elementary step cyclo[CH(CH2CH3)CH2CH2CH2CH2CH2]* → cyclo[C(CH2CH3)CH2CH2CH2CH2CH2]* + H* on the Mo(321) surface by r2SCAN+rVV10//rev-vdW-DF2 (remark: the same calculation in rev-vdW-DF2 missed its lab check) → activation barrier from the adsorbed reactant 0.79 eV, energy of the transition state relative to the gas-phase reactant -0.40 eV
gaseous RhCl2(NH2), name: amidodichlororhodium by PBE0-D3(BJ)//ωB97X-D3(BJ) (remark: a ground state's spin is unsure) → electronic energy of the triplet relative to the singlet 0.02 eV
silicon, zirconium at a substitutional site (Zr(Si)), neutral, Zr relaxed off the site, 1e20 defects/cm³ by PBEsol (partly with r2SCAN force constants) + T-matrix and Boltzmann transport (remark: the same calculation in r2SCAN missed its lab check; from a small supercell, whose images affect the defect strongly) → lattice thermal conductivity at 300 K (with only the defect's mass change) 76.0 W/(m K), lattice thermal conductivity at 300 K (with only the defect's force-constant change) 64.2 W/(m K)
Ni2TiIn (Fm-3m), r2SCAN structure by LAK + Boltzmann transport with a constant relaxation time (remark: the same calculation in r2SCAN missed its lab check on Hall coefficients for a constant mean free path; the lattice has imaginary phonons at 295 K in one or more functionals; the mean Hall coefficient's sign depends on the scattering that is assumed) → ordinary weak-field Hall coefficient at 295 K (negative if electron-like) 0.547 ×10⁻¹⁰ m³/C
(111) surface of TiN with a full oxygen overlayer where the next nitrogen layer would lie and hydrogen on every third oxygen atom, surface O atom (bonded to 3 Ti; accepting an H bond from F; 0.1 Å below the adsorbate-free surface's top heavy atom; one of 2 alike) beside reacted hexafluorobutadiene (split into C4HF5 (with H from the slab, with no bond to the surface) and HF (with H from the slab, with no bond to the surface)), coverage 1.08 per nm² by RPBE ΔSCF on r2SCAN+rVV10 geometries (remark: its lab check passed, but had no case like this; an idealized termination; other products may be lower) → core-level O 1s binding energy (from the Fermi level, calibrated to one measured line) 530.08 eV
β-ZrF4(-111), ligand transfer F* + SiHCl(CH3)2 → Cl* + SiHF(CH3)2, which hands Cl to a top Zr atom (originally bonded to 6 F), 1.80 nm² cell by transition-state theory on rev-vdW-DF2//r2SCAN+rVV10 (remark: r2SCAN+rVV10 missed its lab check on barriers; the barrier may be largely the molecule's release from another site) → log10 of the rate of crossing the barrier in s⁻¹ (from the gas at 1 Torr, per free site, 150 °C) -5.7, log10 of the rate of crossing the barrier in s⁻¹ (from the gas at 1 Torr, per free site, 250 °C) -4.5, log10 of the rate of crossing the barrier in s⁻¹ (from the gas at 1 Torr, per free site, 350 °C) -3.7, log10 of the rate constant of crossing the barrier in s⁻¹ (from the adsorbed state, 150 °C) 1.0, log10 of the rate constant of crossing the barrier in s⁻¹ (from the adsorbed state, 250 °C) 3.1, log10 of the rate constant of crossing the barrier in s⁻¹ (from the adsorbed state, 350 °C) 4.6
the reaction CH3CH2CH2CH* → CH3CH2CH2C* + H* on Ir(211) by RPBE//rev-vdW-DF2 → activation barrier from the adsorbed reactant 0.35 eV
amorphous oxide with a metal composition of In:Ga:Zn = 1:1:4, 17 O atoms (those within 4 Å of the defect) at an O vacancy holding one H (charge -1; as H on metal; the missing O was bonded to 4 Zn; nearest metals Zn at 1.1 Å, Zn at 1.6 Å, Zn at 2.2 Å, Zn at 3.2 Å and Zn at 3.3 Å) by r²SCAN (remark: not checked against measurements; a learned potential made the glass; metals trap two of the electrons, and in HSE06 such forms are almost never as stable as charge +1; includes a lasting rearrangement of the glass; without the cell's charged background, about 0.2 eV higher per unit of positive charge) → mean initial-state O 1s binding-energy shift (relative to the same atoms without the defect) -0.03 eV